Computed values

Compound	Space group	System	Method	Result	experiment
Hf₂ON₂	R3̄m	-	HSE06	calculated smallest direct gap 3.45 eV; mass density 9.03 g/cc; energy above the convex hull of competing phases 160 meV per atom	-
Mg₃B₆C₈	P2₁/c	-	HSE06	calculated smallest direct gap 1.39 eV	-
VO	Pmmn	-	HSE06	calculated smallest direct gap 3.59 eV	-
TlLaO3	P63/mmc	-	HSE06	calculated smallest direct gap 2.98 eV; mass density 7.94 g/cc; energy above the convex hull of competing phases -31 meV per atom	-
cubic spinel Zn2GeO4	Fd-3m	no spin	r2SCAN	calculated smallest direct gap 2.21 eV	Zn2GeO4 (R-3): band gap 4.68 eV
ScVWO₇	P2₁/c	-	r2SCAN	calculated smallest direct gap 2.78 eV	-
TaBO₄	I4₁/a	-	HSE06	calculated smallest direct gap 4.93 eV; mass density 8.78 g/cc; energy above the convex hull of competing phases 223 meV per atom	TaBO4 (behierite, I41/amd): density 7.86 g/cm³
Ga2TeF4	P4/nmm	-	r²SCAN+rVV10	calculated smallest direct gap 0.52 eV	-
Mg₂Be₂ON₂	R3̄m	-	HSE06	calculated smallest direct gap 5.48 eV	-
Cs₃FeI₃Br₂F	Pc	-	r²SCAN+U	calculated smallest direct gap 1.36 eV	-
Na₄MoSe₅	I4	-	r2SCAN	calculated smallest direct gap 0.46 eV	-
Ca₂Bi₂(PO₄)₃Cl	P1	-	HSE06	calculated smallest direct gap 4.74 eV	-
KNa₁₃LaTcSi₄O₂₀	I4̄	-	HSE06	calculated smallest direct gap 1.99 eV; calculated electronic band gap Eg with SOC included 1.98 eV	-
Cs₅Ag₅ZnAs₄	P2/m	-	HSE06	calculated smallest direct gap 2.03 eV	-
CaY₂Po₄	Cmcm	-	HSE06	calculated smallest direct gap 1.29 eV	-
Cd₃InCr₈AsSe₃S₁₂	P1	-	HSE06	calculated smallest direct gap 1.42 eV	-